Computed values

When Ca3FeGe2O8 in Pmc2_1, orthorhombic is calculated with HSE06, on the structure from r2SCAN+U, the high-frequency relative permittivity is 3.10.